- GaS(0001)/CaZn2As2(0001) interface: r²SCAN+rVV10 with HSE06 band edges hole barrier from the film into the substrate -1.85 eV, electron barrier from the substrate into the film -0.79 eV
- Pt2Te3 on 4H-SiC(000-1): r2SCAN specific interfacial energy 0.78 J/m2
- AlSb(110) covered by SrTe(100): r²SCAN+rVV10 W_sep 0.30 J/m2, shortest film–substrate distance 2.77 Å, interfacial dipole -1.04 eV
- NiO(100) covered by V8N(110): r²SCAN+rVV10 shortest film–substrate distance 1.88 Å, interfacial dipole 0.20 eV